Computed values

formula  case  theory  remark  result
F-43m CdTe host with nitrogen incorporated at 6.25% of the tellurium lattice positions (9.0×10²⁰ cm⁻³)  neutral dopants in a periodic supercell, lattice constants fixed at the undoped r2SCAN+rVV10 values, without SOC  r²SCAN  the same calculation in HSE06 missed its lab check  optical bandgap increase with EF lowered rigidly in the undoped host bands to give the same hole count 0.386 eV; rigid-band m*_opt of the dopant-free host at matched hole concentration 0.637 m0; bare plasma energy for the same number of holes in the rigid bands of the undoped host 1.40 eV
InSb (F-43m) with Te on 3.12% of the Sb sites (4.5×10²⁰ cm⁻³)  periodic array of neutral dopants, at the undoped r2SCAN+rVV10 lattice, no spin-orbit coupling  r²SCAN  the same calculation in HSE06 missed its lab check  shift of the absorption onset to higher energy on filling the rigid bands of the undoped host with as many electrons 1.016 eV; Drude effective mass of the dopant-free host with as many conduction electrons, modelled with rigid bands 0.181 m0; ħω_p (unscreened, undoped host in the RBA, equal electron density) 1.86 eV
Ti-doped InGaZnO4 (R3m, 4% of In sites, 4.9×10²⁰ cm⁻³)  crystal with separate Ga and Zn layers, neutral dopants in a periodic supercell, undoped r2SCAN lattice parameters, without SOC  LAK on r2SCAN geometries  the same calculation in HSE06 missed its lab check  shift of the absorption onset to higher energy on filling the rigid bands of the undoped host with as many electrons 0.766 eV; Drude effective mass of the dopant-free host with as many conduction electrons, modelled with rigid bands 0.359 m0; ħω_p (unscreened, undoped host in the RBA, equal electron density) 1.37 eV
Hf-doped InGaZnO4 (R3m, 4% of In sites, 4.9×10²⁰ cm⁻³)  Ga–Zn layer-segregated crystal, periodically repeated neutral dopant, fixed undoped r2SCAN cell, 3m-symmetric site, no spin–orbit coupling  TASK on r2SCAN geometries  the same calculation in HSE06 missed its lab check; another form is close in energy, and other methods may prefer it  shift of the absorption onset to higher energy on filling the rigid bands of the undoped host with as many electrons 0.721 eV; Drude effective mass of the dopant-free host with as many conduction electrons, modelled with rigid bands 0.369 m0; ħω_p (unscreened, undoped host in the RBA, equal electron density) 1.35 eV
Ge-doped GaSb (F-43m, 6.25% of Sb sites substituted, 1.1×10²¹ cm⁻³)  neutral dopants in a periodic supercell, lattice constants fixed at the undoped r2SCAN+rVV10 values, without SOC  HSE06 on r2SCAN geometries  this method missed its lab check  optical band gap widening 0.599 eV; m*h,opt 0.347 m0; bare plasma frequency ωp 2.09 eV
F-43m InSb host with beryllium incorporated at 6.25% of the indium lattice positions (9.0×10²⁰ cm⁻³)  neutral dopants in a periodic supercell, lattice constants fixed at the undoped r2SCAN+rVV10 values, without SOC  LAK on r2SCAN geometries  the same calculation in HSE06 missed its lab check  optical band gap widening 0.617 eV; m*h,opt 0.416 m0; bare plasma frequency ωp 1.73 eV
Y-doped InGaZnO4 (R3m, 6.25% of Zn sites, 7.7×10²⁰ cm⁻³)  crystal with separate Ga and Zn layers, neutral dopants in a periodic supercell, undoped r2SCAN lattice parameters, without SOC  LAK on r2SCAN geometries  the same calculation in HSE06 missed its lab check  shift of the absorption onset to higher energy on filling the rigid bands of the undoped host with as many electrons 0.979 eV; Drude effective mass of the dopant-free host with as many conduction electrons, modelled with rigid bands 0.394 m0; ħω_p (unscreened, undoped host in the RBA, equal electron density) 1.64 eV
ZnO (P63mc) with Br on 1.39% of the O sites (5.9×10²⁰ cm⁻³)  periodic array of neutral dopants, at the undoped r2SCAN lattice, no spin-orbit coupling  LAK on r2SCAN geometries  the same calculation in HSE06 missed its lab check  shift of the absorption onset to higher energy on filling the rigid bands of the undoped host with as many electrons 0.923 eV; Drude effective mass of the dopant-free host with as many conduction electrons, modelled with rigid bands 0.398 m0; ħω_p (unscreened, undoped host in the RBA, equal electron density) 1.43 eV
CdTe (F-43m) with Na on 6.25% of the Cd sites (9.0×10²⁰ cm⁻³)  periodic array of neutral dopants, at the undoped r2SCAN+rVV10 lattice, no spin-orbit coupling  HSE06 on r2SCAN geometries  this method missed its lab check  optical band gap widening 0.487 eV; m*h,opt 0.676 m0; bare plasma frequency ωp 1.36 eV
Cl-doped ZnSe (F-43m, 6.25% of Se sites substituted, 1.4×10²¹ cm⁻³)  non-SOC calculation, ordered array of neutral impurities, host at its undoped r2SCAN lattice constants  TASK on r2SCAN geometries  the same calculation in HSE06 missed its lab check  shift of the absorption onset to higher energy on filling the rigid bands of the undoped host with as many electrons 1.339 eV; Drude effective mass of the dopant-free host with as many conduction electrons, modelled with rigid bands 0.431 m0; ħω_p (unscreened, undoped host in the RBA, equal electron density) 2.10 eV
Ge (Fd-3m) with Be on 3.12% of the Ge sites (1.4×10²¹ cm⁻³)  periodic array of neutral dopants, at the undoped r2SCAN lattice, no spin-orbit coupling, conduction band edge taken at L  TASK on r2SCAN geometries  the same calculation in HSE06 missed its lab check  increase in the optical gap ΔEg,opt (undoped host, equal hole density in jellium) 1.373 eV; optical effective mass of the undoped host with the same number of holes in a jellium background 0.345 m0; unscreened plasma energy of the undoped host at the same hole concentration with a jellium background 3.31 eV
F-43m CdTe host with phosphorus incorporated at 6.25% of the tellurium lattice positions (9.0×10²⁰ cm⁻³)  neutral dopants in a periodic supercell, lattice constants fixed at the undoped r2SCAN+rVV10 values, without SOC  LAK on r2SCAN geometries  the same calculation in HSE06 missed its lab check  optical band gap widening 0.310 eV; m*h,opt 0.655 m0; bare plasma frequency ωp 1.38 eV
γ-InSe in space group R3m with P on 3.12% of its Se sites, N(P) = 5.3×10²⁰ cm⁻³  bulk layered material, dopants in the neutral charge state, periodically repeated, on the site beside 3 In below the midplane of its layer (along z), pristine-host r2SCAN+rVV10 cell, 3m point symmetry, without SOC  TASK on r2SCAN+rVV10 geometries  the same calculation in HSE06 missed its lab check; another form is close in energy, and other methods may prefer it  optical bandgap increase with EF lowered rigidly in the undoped host bands to give the same hole count 0.607 eV; rigid-band m*_opt of the dopant-free host at matched hole concentration 0.579 m0; bare plasma energy for the same number of holes in the rigid bands of the undoped host 1.12 eV
hydrogen-doped P6₃mc ZnO with 1.39% substitution on the oxygen sublattice (5.9×10²⁰ dopant atoms/cm³)  non-SOC calculation, ordered array of neutral impurities, host at its undoped r2SCAN lattice constants  TASK on r2SCAN geometries  the same calculation in HSE06 missed its lab check  shift of the absorption onset to higher energy on filling the rigid bands of the undoped host with as many electrons 0.882 eV; Drude effective mass of the dopant-free host with as many conduction electrons, modelled with rigid bands 0.398 m0; ħω_p (unscreened, undoped host in the RBA, equal electron density) 1.43 eV
wurtzite-phase CdSe (P6_3mc) with an In concentration of 4.9×10²⁰ cm⁻³ (2.78% of the Cd sites)  neutral dopants in a periodic supercell, lattice constants fixed at the undoped r2SCAN+rVV10 values, without SOC  r²SCAN  the same calculation in HSE06 missed its lab check  shift of the absorption onset to higher energy on filling the rigid bands of the undoped host with as many electrons 1.240 eV; Drude effective mass of the dopant-free host with as many conduction electrons, modelled with rigid bands 0.333 m0; ħω_p (unscreened, undoped host in the RBA, equal electron density) 1.42 eV
F-43m GaAs host with calcium incorporated at 1.56% of the gallium lattice positions (3.4×10²⁰ cm⁻³)  non-SOC calculation, ordered array of neutral impurities, host at its undoped r2SCAN lattice constants  r²SCAN  the same calculation in HSE06 missed its lab check  optical bandgap increase with EF lowered rigidly in the undoped host bands to give the same hole count 0.284 eV; rigid-band m*_opt of the dopant-free host at matched hole concentration 0.396 m0; bare plasma energy for the same number of holes in the rigid bands of the undoped host 1.09 eV
γ-InSe in space group R3m with Cd on 3.12% of its In sites, N(Cd) = 5.3×10²⁰ cm⁻³  3D bulk layered phase, charge-neutral ordered dopants, site bonded to 3 Se and 1 In, lower half of its layer along z, undoped r2SCAN+rVV10 cell, 3m dopant site, no spin-orbit  HSE06 on r2SCAN+rVV10 geometries  this method missed its lab check; another form is close in energy, and other methods may prefer it  optical bandgap increase with EF lowered rigidly in the undoped host bands to give the same hole count 0.624 eV; rigid-band m*_opt of the dopant-free host at matched hole concentration 0.529 m0; bare plasma energy for the same number of holes in the rigid bands of the undoped host 1.18 eV
silicon-doped P6₃mc InN with 1.39% substitution on the indium sublattice (4.5×10²⁰ dopant atoms/cm³)  non-SOC calculation, ordered array of neutral impurities, host at its undoped r2SCAN lattice constants  r²SCAN  the same calculation in HSE06 missed its lab check  shift of the absorption onset to higher energy on filling the rigid bands of the undoped host with as many electrons 1.357 eV; Drude effective mass of the dopant-free host with as many conduction electrons, modelled with rigid bands 0.334 m0; ħω_p (unscreened, undoped host in the RBA, equal electron density) 1.36 eV
Zn2SnO4 (P4122) with In on 12.5% of the Zn sites (3.1×10²¹ cm⁻³)  periodic array of neutral dopants, site beside 4 O, at the undoped r2SCAN lattice, site symmetry 2, no spin-orbit coupling  TASK on r2SCAN geometries  the same calculation in HSE06 missed its lab check; another form is close in energy, and other methods may prefer it  shift of the absorption onset to higher energy on filling the rigid bands of the undoped host with as many electrons 1.800 eV; Drude effective mass of the dopant-free host with as many conduction electrons, modelled with rigid bands 0.619 m0; ħω_p (unscreened, undoped host in the RBA, equal electron density) 2.62 eV
C-doped GaSb (F-43m, 6.25% of Sb sites substituted, 1.1×10²¹ cm⁻³)  neutral dopants in a periodic supercell, lattice constants fixed at the undoped r2SCAN+rVV10 values, without SOC  TASK on r2SCAN geometries  the same calculation in HSE06 missed its lab check  optical bandgap increase with EF lowered rigidly in the undoped host bands to give the same hole count 0.732 eV; rigid-band m*_opt of the dopant-free host at matched hole concentration 0.334 m0; bare plasma energy for the same number of holes in the rigid bands of the undoped host 2.13 eV
Cl_Se-doped wurtzite CdSe (P63mc, 6.25% of Se sites, 1.1×10²¹ cm⁻³)  neutral dopants in a periodic supercell, lattice constants fixed at the undoped r2SCAN+rVV10 values, without SOC  HSE06 on r2SCAN geometries  this method missed its lab check  shift of the absorption onset to higher energy on filling the rigid bands of the undoped host with as many electrons 1.606 eV; Drude effective mass of the dopant-free host with as many conduction electrons, modelled with rigid bands 0.443 m0; ħω_p (unscreened, undoped host in the RBA, equal electron density) 1.85 eV
GaSb (F-43m) with C on 3.12% of the Sb sites (5.5×10²⁰ cm⁻³)  periodic array of neutral dopants, at the undoped r2SCAN+rVV10 lattice, no spin-orbit coupling  r²SCAN  the same calculation in HSE06 missed its lab check  optical bandgap increase with EF lowered rigidly in the undoped host bands to give the same hole count 0.487 eV; rigid-band m*_opt of the dopant-free host at matched hole concentration 0.320 m0; bare plasma energy for the same number of holes in the rigid bands of the undoped host 1.54 eV
Ge (Fd-3m) with Be on 1.56% of the Ge sites (6.8×10²⁰ cm⁻³)  periodic array of neutral dopants, at the undoped r2SCAN lattice, no spin-orbit coupling, conduction band edge taken at L  LAK on r2SCAN geometries  the same calculation in HSE06 missed its lab check  optical bandgap increase with EF lowered rigidly in the undoped host bands to give the same hole count 0.877 eV; rigid-band m*_opt of the dopant-free host at matched hole concentration 0.327 m0; bare plasma energy for the same number of holes in the rigid bands of the undoped host 2.40 eV